Task: estimate the PET-OMAD-S (machine-learned potential) result for orthorhombic NbMo₂ [Cmmm, #65] (remark: without LO-TO splitting).
Answer: maximum zone-center phonon frequency (no LO-TO splitting) 255 1/cm